At the LDA level, Cu3Sn (P6_3/mmc, hexagonal) shows a density of electronic states g(E) within roughly 0.4 eV on either side of the Fermi level of 0.258 states/eV per atom.

According to optB88-vdW, a B-for-C substitution in TiHfCN (R-3m, rhombohedral) (with 12.5% boron) has a density of electronic states g(E) within roughly 0.4 eV on either side of the Fermi level of 0.316 states/eV per atom.

According to LAK, InAsSb2Se2Te4 (Imm2) has a density of electronic states g(E) within roughly 0.4 eV on either side of the Fermi level of 0.499 states/eV per atom.

According to r²SCAN, CoNi3Si8 (P4/mmm, tetragonal) has a density of electronic states g(E) within roughly 0.4 eV on either side of the Fermi level of 0.164 states/eV per atom.

At the r²SCAN level, Ru2Ni3Si10 (Immm, orthorhombic) shows a density of electronic states g(E) within roughly 0.4 eV on either side of the Fermi level of 0.265 states/eV per atom.

According to optB86b-vdW, a neutral Zr vacancy in ZrTiSi2 (Pmc21) (32-atom cell) has a density of electronic states g(E) within roughly 0.4 eV on either side of the Fermi level of 0.468 states/eV per atom.

According to GGA-PBE, a Mg-for-Bi substitution in La4Bi3 (I-43d, cubic) (with 8.33% magnesium) has a density of electronic states g(E) within roughly 0.4 eV on either side of the Fermi level of 1.067 states/eV per atom.

At the LDA level, a neutral Al vacancy in gamma′-Cu3Al (32 atoms per supercell) shows a density of electronic states g(E) within roughly 0.4 eV on either side of the Fermi level of 0.306 states/eV per atom.

According to GGA-PBEsol, a Mo-for-Zr substitution in C15 ZrZn2 (on 1 of 8 sublattice sites) (remark: doubtful) has a density of electronic states g(E) within roughly 0.4 eV on either side of the Fermi level of 0.839 states/eV per atom.

At the WC level, Al substituting for Si in MoCoSi (F-43m) (25% Al) (remark: doubtful: the average over energy may be far from the value at the Fermi level itself, and can even change the other way) shows a density of electronic states g(E) within roughly 0.4 eV on either side of the Fermi level of 0.936 states/eV per atom and a spin polarization near the Fermi level of 4.81 %.

At the GGA-PBEsol level, HfMo2TiO8 (P2/m) shows a density of electronic states g(E) within roughly 0.4 eV on either side of the Fermi level of 0.450 states/eV per atom and a spin polarization near the Fermi level of 70.05 %.

According to GGA-PBE, HfZr2CN2 (P3m1, trigonal) has a density of electronic states g(E) within roughly 0.4 eV on either side of the Fermi level of 0.280 states/eV per atom.

According to LDA, ZrTiGe2Si2 (C2) has a density of electronic states g(E) within roughly 0.4 eV on either side of the Fermi level of 0.342 states/eV per atom.

At the r²SCAN level, a neutral In vacancy in Ag4In (P-6m2) (40-atom cell) (remark: doubtful) shows a density of electronic states g(E) within roughly 0.4 eV on either side of the Fermi level of 0.235 states/eV per atom.

According to vdW-DF-cx, the neutral H interstitial in TaNb2Al9 (Immm, orthorhombic) (36 atoms per supercell) (remark: doubtful: the average over energy may be far from the value at the Fermi level itself, and can even change the other way) has a density of electronic states g(E) within roughly 0.4 eV on either side of the Fermi level of 0.178 states/eV per atom.

According to GGA-PBEsol, HfNb3N4 (Pm-3m) has a density of electronic states g(E) within roughly 0.4 eV on either side of the Fermi level of 0.446 states/eV per atom and a maximum zone-centre vibrational frequency of the computational cell of 530.1 cm⁻¹.